When Mo2Mn3Si (R-3m) is calculated with WC, the total magnetic moment per atom is 0.70 μB/atom.
We ran HSE06 on Ti4Ga3Hg (I4/mmm) (remark: without LO-TO splitting) and found that its highest optical phonon frequency at Γ is 306 cm⁻¹.
When Hf2ZnIn (P4/mmm) is calculated with r2SCAN+rVV10, the density of states within about 0.4 eV of the Fermi energy is 0.728 states/eV per atom.
When ordered Si0.5Ge0.5 (P3m1) (at a pressure of 4.5 GPa) is calculated with PBEsol, the mean atomic volume is 20.2 Å³/atom.
When Ge2Si (I-4m2) is calculated with Tersoff (force field), the mean atomic volume is 21.7 Å³/atom.
We ran LDA on Hf3RuCd2 (P4/mmm) and found that its mean atomic volume is 18.6 Å³/atom.
When NaBC (P6_3/mmc) (+3% (0001) biaxial strain) is calculated with r2SCAN, the mean atomic volume is 10.0 Å³/atom.
We ran PET-OMat-S (machine-learned potential) on Y2PdAg (P4/mmm) (+2% (110) biaxial strain) and found that its lowest optical phonon frequency at Γ (imaginary shown as negative) is 67.93 cm⁻¹.
When KMg4As3 (R-3m) is calculated with r2SCAN, the mean atomic volume is 25.1 Å³/atom.
We ran r2SCAN on strontium peroxide (Immm) and found that its low-frequency dielectric constant is 8.6.
We ran HSE06+D3 on PtN2O2 (R-3m) (at 3 GPa) and found that its lowest optical phonon frequency at Γ (imaginary shown as negative) is 73.24 cm⁻¹.
When Sc2RuNi (P4/mmm) (at 10 GPa) is calculated with HSE06, the density of states within about 0.2 eV of the Fermi energy is 0.287 states/eV per atom.
We ran HSEsol on CrPt4 (I4/m) (remark: not the ground state) and found that its density of states within about 0.2 eV of the Fermi energy is 0.611 states/eV per atom, its spin polarization near EF is 32.77 % and its highest spin magnetic moment among all atomic sites is 3.505 Bohr magnetons.
When ordered Ta0.5Nb0.5Te (P-62m) is calculated with PBEsol, the E_form is -0.04 eV per atom.
When KBaRu2O6 (Pmmm) is calculated with PBEsol (remark: doubtful), the mean nearest-neighbor separation is 2.109 Å.
We ran PBEsol on Mn4Pt3Ni (P4/mmm) and found that its total magnetic moment per atom is 2.15 μB/atom.